Calculated properties

Task: estimate the result of a mean-field microkinetic model on r2SCAN+rVV10//rev-vdW-DF2 (worse than guessing on published processes) for Mo(N(CH₃)₂)4/Si₂H₆ thermal ALD of Mo₅Si₃ on Si-terminated Mo₅Si₃(110) (doses: 10 Pa for 2 s then 100 Pa for 10 s, with 5 s purges) (remark: this model missed its lab check; growth from the precursor alone may be false; the model has no sink for the precursor's carbon, so any that stays limits growth; saturation is unsure, as dense layers rebuild the surface; unlimited, CVD-like growth from an endless supply of gas, off the film's composition, with solid C favoured; the precursor alone deposits more if its residues can form a compound; not yet steady).
Answer: net Mo growth per cycle (400 °C) 0.35 atoms/nm² and net Si growth per cycle (400 °C) 0.69 atoms/nm²

Q: What does a mean-field microkinetic model on optB88-vdW//rev-vdW-DF2 (worse than guessing on published processes) give for thermal ALD of MoSi2 on Si-terminated hexagonal MoSi2(10-11) from MoOCl4, then SiHCl3, then H2 (doses: 10 Pa for 2 s then 100 Pa for 10 s then 100 Pa for 10 s, with 5 s purges) (remark: this model missed its lab check; some by-products' volatility is assumed; saturation is unsure, as dense layers rebuild the surface; etching; that may be false, as this functional puts deposition too far uphill)?
A: The net Mo growth per cycle (200 °C) is -0.20 atoms/nm² and the net Si growth per cycle (200 °C) is -0.40 atoms/nm².

Task: estimate the result of a mean-field microkinetic model on RPBE//rev-vdW-DF2 (worse than guessing on published processes) for Mo-on-Mo(111) thermal ALD with bis(η5-cyclopentadienyl)dihydridomolybdenum dosed before O₃ in each cycle (doses: 10 Pa for 2 s then 100 Pa for 10 s, with 5 s purges) (remark: this model missed its lab check; the growth of metal is probably false, as such processes give oxides; the precursor already loosens a ligand as it lands; the model has no sink for the precursor's carbon, so any that stays limits growth; saturation is unsure, as dense layers rebuild the surface; no growth of Mo, with solid Mo4O11 favoured; that may be false, as this functional puts deposition too far uphill).
Answer: net Mo growth per cycle (100 °C) 0.00 atoms/nm², net Mo growth per cycle (200 °C) 0.00 atoms/nm² and net Mo growth per cycle (300 °C) 0.00 atoms/nm²